Calculated properties

NbW4Co5 in P4/mmm | PBEsol | energy of formation 0.17 eV/atom